compound; space group; case; method; remark; result
polar Pca2_1 Hf0.5Zr0.5O2(001) slab between the O faces of two IrO2(100) electrodes shorted together; -; 8 cation planes thick, ordered alloy, rutile IrO2 strained to fit the film, abrupt single-domain model, polarization counted from cubic fluorite, with 1 O added for each outermost cation at its top interface; RPBE on r2SCAN+rVV10 geometries; "not checked against measurements; carriers spilled into the film in r2SCAN+rVV10, so barriers and fields reflect a pinned band edge, not the interface; such voltages were far off in lab checks, mostly with the wrong sign"; built-in voltage (top electron barrier minus bottom, at zero displacement field) 1.74 V
a free-standing (-111) film of 6 cation layers cut from monoclinic (P21/c) ZrO2; -; bare, doped with 2 Nd for Zr and 1 O vacancy per 44 Å² cell, dopants in the middle layers; PBEsol on r2SCAN+rVV10 geometries; not checked against measurements; "solution energy (taking up hexagonal Nd2O3 and giving off monoclinic ZrO2) 0.697 eV per Nd; magnitude of the change on doping in the vacuum-level step 0.25 eV"
ruthenium metal; Fm-3m, #225; pulled along [111] under a steady isostatic pressure of 8 GPa, otherwise free to deform, stress and strain zeroed after pressurization; r2SCAN meta-GGA; past the first instability in r2SCAN; "strain enthalpy (at 20% tensile strain) 654.9 meV/atom; strain enthalpy (at 22.5% tensile strain) 768.8 meV/atom; strain enthalpy (at 25% tensile strain) 879.7 meV/atom"
bare (110)-oriented niobium surface; -; ordered monolayer of the phosphonic acid C18H39O3P (R-PO(OH)2 → RPO3H* + ½ H2, R = octadecyl), 1-molecule cell, 4.34 molecules/nm²; BEEF-vdW on rev-vdW-DF2 geometries; not checked against measurements; "reaction energy per molecule (from the uncoated surface and the gas, negative if favourable) -3.70 eV; work function of the uncoated surface 4.68 eV"
clean RuAl(110); -; ordered monolayer of the phosphonic acid C11H26NO3P (R-PO(OH)2 → RPO3H* + ½ H2, R = 11-aminoundecyl); r2SCAN+rVV10 on rev-vdW-DF2 geometries; "not checked against measurements; r2SCAN+rVV10's magnetism here may be an artefact; a small difference, which magnifies errors"; reaction energy per added molecule (on going from 3.19 to 3.99 per nm², negative if favourable) -2.5 eV
α-quartz silicon dioxide; P3_221, #154; nitrogen–zirconium complex (N_O–Zr_Si), ground-state configuration in each charge state; HSE06 hybrid DFT; "the supercell may bias an open shell's anisotropy; depends on the cell's size; not checked against measurements"; "change in formation energy at a hydrostatic volume change of -1.5% (charge +2, Fermi level at the valence band top) -7 meV; change in formation energy at a hydrostatic volume change of +1.5% (charge +2, Fermi level at the valence band top) 25 meV; change in formation energy at -2% biaxial strain in the (001) plane (charge +2, Fermi level at the valence band top) 106 meV; change in formation energy at +2% biaxial strain in the (001) plane (charge +2, Fermi level at the valence band top) -5 meV; change in formation energy at -1% strain under uniaxial stress along [100] in the most favourable orientation (charge +2, Fermi level at the valence band top) -74 meV; change in formation energy at +1% strain under uniaxial stress along [100] in the most favourable orientation (charge +2, Fermi level at the valence band top) -76 meV"
SiH3N(CH3)2 adsorbed on Si-terminated PtSi(011) (axes b < a < c) precovered with 3.8 PF3 per nm²; -; surface cell area 1.58 nm²; rev-vdW-DF2; the layer rearranges into a lower form than its reference; "shortest bond from adsorbate N to surface Si 1.96 Å; C-N bond length within the adsorbate 1.50 Å; N-Si bond length within the adsorbate 1.85 Å; longest Si-H bond length within the adsorbate 1.49 Å"
aqueous cleavage of the Si-N bond of SiCl(OH)2-NHSiH3 (a cluster model of nitride with leftover Cl) by F⁻; -; 3 additional explicit water molecules, 1 M etchant, associative mechanism; ωB97M-V/SMD//B3LYP-D4; "this method missed its lab check; ωB97M-V's Si-N barriers are far below those from measured etch rates"; "Gibbs energy barrier at 25 °C (largest rise from the reactants or any minimum reached first) 78.7 kJ/mol; log10 of the Eyring rate per bond in s⁻¹ (25 °C, 1 mol/L of etchant) -1.0; log10 of the second-order Eyring rate constant per bond in L mol⁻¹ s⁻¹ (25 °C, dilute limit) 1.9"
O vacancy with added 2 H near the interface of SiO2 on Si0.75Ge0.25(001) strained to Si; -; distance from interface 1 into the Si0.75Ge0.25: 0.3 Å; HSE06 hybrid DFT; one site in one model; net spin moment (charge state 0) 0.00 μB
indium zinc oxide (amorphous, 1 In per 2 Zn); -; "O atom (of a hydroxyl; neighbours Zn at 1.92 Å (which has 4 O), Zn at 2.04 Å (4 O), In at 2.35 Å (6 O); H at 1.000 Å; 1.0 Å from the defect) at interstitial H (charge -1; as a hydroxyl; nearest metals Zn at 2.3 Å, Zn at 2.4 Å, In at 2.8 Å, Zn at 3.0 Å and In at 3.0 Å)"; HSE06 ΔSCF on r2SCAN geometries; "a learned potential made the glass; it may ionize in a larger cell; metals trap two of the electrons, and in HSE06 such forms are almost never as stable as charge +1; without the cell's charged background, about 0.2 eV higher per unit of positive charge"; core-level O 1s binding-energy shift (relative to its element's mean in the defect-free film) 1.36 eV
Ge substituting for Nb in amorphous NbN; -; arithmetic mean over sites; PBEsol on r2SCAN geometries; "not checked against measurements; a learned potential made the glass; some hops differ from the host atom's; some hops don't start from their lowest state; sites were chosen for an easy hop of the host's atom"; binding energy to a neighbouring Nb vacancy (positive if they attract) -0.22 eV
interstitial O near the Si4O5N2/Si(001) interface; -; 2.3 Å into the Si from interface 1, bonded to 2 Si at charge 0, Fermi level at the VBM of Si, against O2 molecules; HSE06 hybrid DFT; "one site in one model; not checked against measurements"; formation energy (charge 0) -3.11 eV
β-Si3N4(0001) with 6.0 NH2 and 6.0 NH per nm²; -; one impact of a neutral 50 eV Ar atom, incident along the normal, aimed at a point 0.1 Å from the highest Si atom, on a line that passes 0.52 Å from H 0.9 Å above the top and 0.98 Å from N at the top, slab at 0 K, depths below the host's highest atom, negative above it; r2SCAN molecular dynamics; one trajectory, not a mean; "kinetic energy of the projectile (at 29.3 fs) 15.99 eV; kinetic energy of the projectile (at 31.8 fs) 10.02 eV; kinetic energy of the projectile (at 60 fs) 2.16 eV; kinetic energy of the projectile (at 93.5 fs) 3.24 eV; kinetic energy of the projectile (at 124.1 fs) 3.27 eV; kinetic energy of the projectile (at 155.5 fs) 3.27 eV"
gallium zinc oxide (amorphous, 1 Ga per 2 Zn); -; "O atom (bonded to 1 Ga and 2 Zn; 2.73 Å from the defect) at an O vacancy holding one H (charge -1; as H on metal; the missing O was bonded to 1 Ga and 3 Zn; nearest metals Zn at 1.8 Å, Zn at 1.9 Å, Ga at 2.3 Å, Zn at 2.4 Å and Zn at 3.3 Å)"; LAK on r2SCAN geometries; "such values missed their lab check; a learned potential made the glass; metals trap two of the electrons, and in HSE06 such forms are almost never as stable as charge +1; includes a lasting rearrangement of the glass"; quadrupole coupling C_Q of ¹⁷O 4.60 MHz
bare (110)-oriented molybdenum surface; -; "C atom (in C2H6NSi; bonded to 3 H and N; one of 2 alike) of reacted SiH3(NMe2) (split into C2H6NSi (on Mo) and 3 × H (on Mo)), coverage 0.89 × 10¹⁴ cm⁻²"; r2SCAN on r2SCAN+rVV10 geometries; "other products may be lower; the hole is probably overscreened in this small cell; a charge-transfer final state, so the main line may lie higher"; "Bader charge of C (with the core hole, counting its charge) -0.73 e; adsorbate's gain of Bader electrons with the core hole (which overstates the charge transfer) 0.60"
gas-phase reaction Zr(NH2)Cl3 + NH3 → Zr(NH2)2Cl2 + HCl; -; -; PBE0-D3(BJ)//ωB97X-D3(BJ); "the same calculation in ωB97M-V missed its lab check on activation energies; the saddle lies below the separated products; a lower saddle may exist"; activation enthalpy at 298 K (from separated reactants, singlet path) 76.8 kJ/mol
cubic scandium(III) oxide; -; fluorine interstitial (F_i); r2SCAN meta-GGA; the guest may have taken a host atom's site; Bader charge of the F atom (defect charge +1) -0.83 e
Sb2Te3; -; recoiling Sb atom, tetradymite structure, bonded to 6 Te, 140-atom cell at 0 K, at r2SCAN+rVV10's lattice, kicked about 3° off [11-20], 43° from pointing at a bonded neighbour, on a line that passes 0.2 Å from the Sb atom 4.3 Å ahead, one trajectory after a recoil of 7.57 eV; r2SCAN molecular dynamics; -; "time of the highest potential energy 265.3 fs; distance of the struck atom from its site (at the highest potential energy) 2.42 Å; closest Sb-Sb approach in the cell 2.75 Å; closest Sb-Te approach in the cell 2.41 Å; closest Te-Te approach in the cell 2.60 Å"
Al on N's site in a stack of amorphous Ta2O5 between TiN(001) electrodes with 5.2 more O per nm²; -; 1.5 Å from the outermost electrode plane at interface 1, site bonded to 5 Ti, 8.6×10¹³ cm⁻²; DFT (PBEsol); "one site in one model; the defect moves or rebonds away from this site"; Bader charge of the Al atom 1.78 e
V_O near an interface of ZrO2/SiO2/Si(001); -; a-ZrO2 region, 4.7 Å from interface 3 (second interface of SiO2 with ZrO2), 3-fold coordinated to Zr; TASK; "one site in one model; one charge is only metastable; the glass itself may hold the carrier; the defect moves or rebonds away from this site; not converged with the cell's size; a lower structure may be missing; the same calculation in HSE06 missed its lab check"; transition level above valence band of Si (+2/-1) 1.16 eV
wurtzite GaN; P63mc; Fe on Ga's site next to Ge on Ga's site, net spin 5 μB at charge +1 and 4 μB at charge 0; HISS + one-dimensional multiphonon theory with HSE06 coupling; "other routes probably dominate; such values missed their lab check badly, and real capture can be far faster"; "direct multiphonon capture cross-section at 300 K (electron capture at charge +1) 5.8e-20 cm²; direct multiphonon capture cross-section at 300 K (hole capture at charge 0) 1.3e-23 cm²"
HfO2 in the polar orthorhombic Pca2_1 structure with Mg replacing 3.12% of the cations and O vacancies on 1.56% (compensating) and 1.56% (uncompensated) of the O sites; -; at zero stress, single quasirandom Hf31MgO62 supercell without domain walls, tensor axes: 1 long axis, 3 along P (P = 0 in fluorite); r2SCAN+rVV10; not checked against measurements; "piezoelectric constant e33 -1.34 C/m²; piezoelectric constant e31 -1.33 C/m²; piezoelectric constant e32 -1.32 C/m²; piezoelectric constant e15 -0.21 C/m²; piezoelectric constant e24 0.65 C/m²"
Ga substitutional at the Mo site of freestanding single-layer 2H-MoS2; -; -; HSE06 hybrid DFT; "a charge is only barely stable; such values missed their lab check"; "transition level above valence band (+1/0) 0.11 eV; transition level below conduction band (+1/0) 2.12 eV; transition level relative to the vacuum level (+1/0) -6.27 eV"
baddeleyite (zirconium oxide); -; nickel on the zirconium site (Ni_Zr), charge +1, spin 1/2, about C1 symmetry, nucleus: Zr with 7 O at 2.04 to 2.42 Å, 2.42 Å from the atom with the most spin; HSE06 hybrid DFT; a lower, rearranged state exists; "net spin on the atom (in its Voronoi cell) -0.009 electrons; net s spin on the atom (in its PAW sphere) -0.001 electrons; net p spin on the atom (in its PAW sphere) -0.001 electrons; net d spin on the atom (in its PAW sphere) -0.006 electrons"
h-boron nitride; -; carbon–vacancy complex (C_N–V_N), at the measured lattice, charge +1, spin 1/2, about Cs symmetry, nucleus: B with 2 N at 1.43 to 1.44 Å and 1 C at 1.51 Å, 1.51 Å from the atom with the most spin; DD-PBE0 on HSE06 geometries; -; "isotropic ¹¹B hyperfine coupling a -20.3 MHz; axial ¹¹B hyperfine coupling b (A∥ = a + 2b) -1.77 MHz; quadrupole coupling eQVzz/h of ¹¹B 4.20 MHz; net spin on the atom (in its Voronoi cell) 0.027 electrons"
bare (110)-oriented tungsten surface; -; "surface W atom (bonded to 10 W, and to Si and I of the adsorbate; 0.1 Å above the adsorbate-free surface's top heavy atom; one of 2 alike) beside intact adsorbed SiH2I2, coverage 0.88 × 10¹⁴ cm⁻²"; RPBE ΔSCF on r2SCAN+rVV10 geometries; "its lab check passed, but had no case like this; at best metastable, as a reacted form is lower"; "core-level W 4f7/2 binding energy (from the Fermi level, calibrated to one measured line) 31.25 eV; core-level W 4f7/2 binding-energy shift (relative to the substrate's own line) -0.14 eV"
polar o-phase (Pca21) Hf0.5Zr0.5O2 (111) layer between two grounded Rh (111) contacts; -; 6 cation planes thick, ordered alloy, fcc Rh strained to fit the film, abrupt single-domain model, polarization counted from cubic fluorite, with 1/2 N added for each outermost cation at its top interface, at the bottom electrode; PBEsol on r2SCAN+rVV10 geometries; "the same calculation in r2SCAN+rVV10 missed its lab check; includes any change in the interface's bonding"; change in the electron barrier on polarization switching (pointing away from the electrode minus toward it) -0.08 eV
Pt2Si; I4/mmm; free-standing 1.83 nm thick (112) film, 9 atomic layers, 300 K, current along [1-10]; r2SCAN meta-GGA; not checked against measurements; "ballistic conductance per width 8.06 G₀/nm; ballistic conductance per cross-sectional area 0.341 ×10¹⁵ S/m²; ratio to the bulk's ballistic conductance per area 0.632; ratio to the bulk's conductivity (at the same constant relaxation time) 0.390"
HfZrO4; Pc; C on O's site next to Ga on Hf's site, polar orthorhombic phase, Hf and Zr in alternate (001) planes, charge +1, at a 4-fold site of O, C1 symmetry, local vibrational mode: the highest of 2; r2SCAN meta-GGA; -; "share of the mode's kinetic energy (on the defect's C) 0.69; share of the mode's kinetic energy (on an O 1.45 Å from the defect's C) 0.21; share of the mode's kinetic energy (on an O 1.50 Å from the defect's C) 0.07"
Y2Si2O7 in the amorphous state; -; one Ar atom, at one cell's bottleneck, in a ring of 3 Y, 3 Si and 6 O atoms, centred 1.81 Å from the nearest atom of the undisturbed glass, closest contact Ar to O 2.54 Å; transition-state theory on r2SCAN+rVV10; "not checked against measurements; a learned potential made the glass; bonds of the glass change; uncertain by an order of magnitude or more; a real film may be far more permeable"; "log10 of the permeability in mol/(m s Pa) (that cell's, dilute gas, 25 °C) -82.3; log10 of the permeability in mol/(m s Pa) (that cell's, dilute gas, 200 °C) -57.2; log10 of the permeability in mol/(m s Pa) (that cell's, dilute gas, 400 °C) -44.4; log10 of the permeability in mol/(m s Pa) (that cell's, dilute gas, 900 °C) -31.6"
one N atom on a suspended h-BN monolayer with a B-centred tetravacancy (the B and its three nearest neighbours removed); -; -; RPBE-D3(0) on r2SCAN+rVV10 geometries; barely checked against measurements; "binding energy (at its deepest site, against the free atom, positive if bound) 6.03 eV; energy relative to ½ N2 (at its deepest site) -1.00 eV; energy relative to an adatom on the pristine sheet (at its deepest site) -5.61 eV"
amorphous phase of In-Ga-Zn-O with 5:1:6 cation stoichiometry; -; "O atom (of a hydroxyl; neighbours Zn at 2.03 Å (which has 4 O), In at 2.28 Å (5 O), In at 2.28 Å (5 O); H at 0.986 Å; 0.99 Å from the defect) at an O vacancy holding two H (charge 0; as one H on metal and a hydroxyl; the missing O was bonded to 2 In and 1 Ga; nearest metals Ga at 1.9 Å, In at 2.3 Å, In at 2.5 Å, Zn at 3.2 Å and Zn at 3.8 Å)"; LAK on r2SCAN geometries; "such values missed their lab check; a learned potential made the glass; it may ionize in a larger cell"; "quadrupole coupling C_Q of ¹⁷O -5.23 MHz; field-gradient asymmetry η 0.12"